[GGA-PBEsol] CaCdAl8O14 (C2): incompressibility = 127 GPa
[GGA-PBEsol] CuNi3Al4 (Cmmm): incompressibility = 163 GPa